DFT results

[DFT-PBEsol] VPt2, (001)-cut slab, approximately 13 Å thick: mean density of states in a window of roughly ±0.2 eV centred on EF = 1.149 states/eV per atom
[DFT-PBE] Ge2SSe [No. 11]: effective mass of electrons = 0.25 m0
[rev-vdW-DF2] W3MoS8 [No. 25], neutral W vacancy (V_W) (site 3 of 3), 24-atom simulation cell: calculated HOMO-LUMO energy gap ΔEHL = 0.000 eV
[DFT (LDA)] Mg2Cd6S3Se5 [No. 8]: heat of formation = -0.77 eV/atom
[DFT-PBE] wurtzite AlAs [P63mc], (10-10) surface, 3.5 Å film: E_surf = 0.52 J/m^2
[DFT (LDA)] Sn2Si3C2Ge3 [No. 160], (11-20) facet, 7.4 Å thick film: mean nearest-neighbour (NN) spacing = 2.123 Å, z_max − z_min of the slab's atomic positions = 7.359 Å, minimum distance between any two atoms = 1.769 Å
[DFT-PBE] MnCoSb4 [No. 10] (remark: doubtful: it includes the strain energy of another functional's geometry): heat of formation = 0.03 eV/atom
[DFT-PBE] Al2TaNbO8 [Cm], neutral O vacancy (site 4 of 8), 36-atom cell, from the pure elements (remark: doubtful: it includes the strain energy of another functional's geometry): defect formation energy = 5.89 eV
[DFT-PBE] Ta4WTiC6 [No. 12], (010) facet, 14.1 Å thick film: mean density of states in a window of roughly ±0.2 eV centred on EF = 0.401 states/eV per atom
[DFT-PBE] LiIO3 [P63]: effective mass of electrons = 0.91 m0
[DFT-PBEsol] hexagonal titanium diboride, (11-20) facet, 6.0 Å thick film: work function Φ = 4.70 eV [observed: TiB2 (P6/mmm): work function 4.19 eV]
[rev-vdW-DF2] tungsten trisulphide [No. 130], isolated sheet, layer count 2: conduction band minimum below the vacuum level = 4.94 eV